| Compound | Space group | Case | Method | Result |
|---|---|---|---|---|
| Ge2NBr | Pmn2_1 | two-dimensional (2D) nanosheet, 2 layers | rVV10 | cleavage energy Ecl 0.34 J m⁻² |
| Bi2NbVO8 (100) surface | I-4m2 | 3.7 Å film | LDA+U | ionization potential (IP) 7.45 eV |
| In4AlGa3O12 | R3 | - | HSE06 hybrid DFT | computed bandgap energy 3.35 eV |
| Rb5CuSe3 | P31m | Sb replacing Se (Sb_Se), 1 in 9 | r2SCAN meta-GGA | substitution energy E_sub 2.33 eV |
| SnSiO4 | C2221 | In substituting for Si, 1 in 4 | GGA-PBE | total magnetization of the cell 1 μ_B; largest local spin magnetic moment μ_spin 0.183 μ_B |
| SnSi3Ge4 | P3m1 | Al substituting for Sn, 1 in 4 | r2SCAN meta-GGA | average DOS within approximately ±0.4 eV of the Fermi level 0.068 states/eV per atom |
| fcc Li (001) surface | - | 6.5 Å film | revPBE | surface energy γ 0.44 J m⁻² |
| SnSi7C8 | Cm | - | PET-OMat-S (machine-learned potential) | G_Hill 160.6 GPa; isotropic Young's modulus in the Voigt–Reuss–Hill (VRH) scheme 376.7 GPa; ν_VRH 0.173; Vickers hardness (empirical model) 24.25 GPa |